Simulation summary

Compound & Space group & System & Functional & Remark & Surface energy per unit area [J/m2] \\
\hline
Pd2SnP & Pnma & (100) surface, 13.8 Å film & hybrid DFT (HSE06) & doubtful: it includes the strain energy of another functional's geometry & 1.0 \\
(10-10) Zr$_6$GeBi$_2$ surface & #189 & 13.2 Å thick layer & hybrid DFT (HSE06) & doubtful: it includes the strain energy of another functional's geometry & 1.4 \\
(11-20) AlCoLa$_2$O$_6$ surface & #148 & 10.7 Å thick layer & BLYP & doubtful: it includes the strain energy of another functional's geometry & 1.1 \\
(001) Mo$_5$W$_6$Nb surface & #71 & 20.1 Å thick layer & r2SCAN+SOC & doubtful: it includes the strain energy of another functional's geometry & 3.3 \\
Sr2Mg6Zn3 & P-62m & (10-10) surface, 14.7 Å film & HSE12s & doubtful: it includes the strain energy of another functional's geometry & 0.6 \\
(010) ZnHgCdSe$_3$ surface & #8 & 8.4 Å thick layer & SCAN+rVV10 & doubtful: it includes the strain energy of another functional's geometry & 0.4 \\
(10-10) Cu$_2$NiSr surface & #166 & 7.1 Å thick layer & PET-OMat-S (machine-learned potential) & - & 1.2 \\
(110) PdLaSi surface & #109 & 12.0 Å thick layer & hybrid DFT (HSE06) & doubtful: it includes the strain energy of another functional's geometry & 1.1 \\
(001) CoTiP surface & #62 & 6.8 Å thick layer & PET-OMAD-S (machine-learned potential) & - & 2.7 \\
(110) Ni$_5$Ir$_4$ surface & #139 & 16.5 Å thick layer & hybrid DFT (HSE06) & doubtful: it includes the strain energy of another functional's geometry & 2.7 \\
(100) Fe$_4$ScAs$_2$ surface & #136 & 10.4 Å thick layer & DFT (r2SCAN) & doubtful & 1.5 \\
(10-10) Zn$_3$Ta surface & #194 & 11.9 Å thick layer & DFT (PBEsol) & - & 2.0 \\
(110) caesium potassium antimonide surface & #225 & 9.1 Å thick layer & LAK & doubtful: it includes the strain energy of another functional's geometry & 0.3 \\
(100) hafnium germanate surface & #125 & 5.1 Å thick layer & DFT (r2SCAN) & - & 0.9 \\
(110) AlCuCoIr surface & #216 & 4.1 Å thick layer & optPBE-vdW & doubtful: it includes the strain energy of another functional's geometry & 1.9 \\
(10-10) Sn$_3$PtRh$_2$La$_3$ surface & #189 & 19.4 Å thick layer & r2SCAN+SOC & doubtful: it includes the strain energy of another functional's geometry & 1.1 \\
Ag3CuIn3 & P63/mmc & (0001) surface, 11.2 Å film & DFT (PBEsol) & - & 0.8 \\
(110) NiPt$_3$Fe$_4$ surface & #123 & 3.8 Å thick layer & HSEsol & doubtful: it includes the strain energy of another functional's geometry & 2.3 \\
(100) BiNb$_5$ surface & #65 & 4.6 Å thick layer & PET-MAD-S 1.6 (machine-learned potential) & - & 1.8 \\
GaAl4N2P3 & I-4m2 & (100) surface, 7.2 Å film & MACE-MPA-0+D3(BJ) (machine-learned potential) & - & 1.2 \\
Nb2Rh3Zn & P4/mmm & (110) surface, 8.1 Å film & hybrid DFT (HSE06) & doubtful: it includes the strain energy of another functional's geometry & 2.3 \\
(010) VSrO$_3$ surface & #11 & 4.0 Å thick layer & r2SCAN+D3(BJ)-ATM & - & 0.8 \\
(110) rocksalt plutonium telluride surface & - & 4.3 Å thick layer & DFT-LDA & doubtful: it includes the strain energy of another functional's geometry & 1.0 \\
(010) Y$_6$C$_2$N surface & #12 & 7.1 Å thick layer & hybrid DFT (HSE06) & doubtful: it includes the strain energy of another functional's geometry & 1.4 \\
(010) CdNaAs surface & #62 & 8.9 Å thick layer & DFT (r2SCAN) & - & 0.5 \\
(110) PtIrSc$_2$ surface & #123 & 9.1 Å thick layer & N12 & doubtful: it includes the strain energy of another functional's geometry & 1.6 \\
(100) CoZrGe surface & #129 & 13.3 Å thick layer & vdW-DF2 & - & 1.5 \\
(010) Al$_6$Ni$_5$Ru surface & #65 & 18.4 Å thick layer & DFT-LDA & doubtful: it includes the strain energy of another functional's geometry & 2.1 \\
Ca4Pt3 & R-3m & (10-11) surface, 8.3 Å film & MACE-MPA-0 (machine-learned potential) & - & 0.7 \\
(110) ordered NbW$_{0.5}$Mo$_{0.5}$ surface & #123 & 9.0 Å thick layer & BEEF-vdW & doubtful: it includes the strain energy of another functional's geometry & 2.8 \\
(11-20) magnesium hexafluorostannate surface & #148 & 5.3 Å thick layer & hybrid DFT (HSE06) & doubtful: the cells may differ in a second way, such as a distortion that only some of them made, so their differences needn't come from the stated change & 0.6 \\
(110) MoNb surface & #221 & 13.6 Å thick layer & PET-OMAD-S (machine-learned potential) & - & 2.7 \\